According to DFT-LDA, a sheet of SbNbC2 (bilayer, 180° twist, Sb on top of Nb) has a binding energy per unit area between the two layers of 0.678 J/m^2.

At the PBE+D3(BJ) level, a sheet of tin disulfide (bilayer, parallel stacking, S over Sn) shows a binding energy per unit area between the two layers of 0.282 J/m^2.

At the PBE+D3(BJ) level, a sheet of WS2 (two layers, parallel, S over S) shows a binding energy per unit area between the two layers of 0.359 J/m^2.

According to optB88-vdW, a sheet of InGaO2 (two layers, turned 180°, O over a hollow) has a binding energy per unit area between the two layers of 0.487 J/m^2.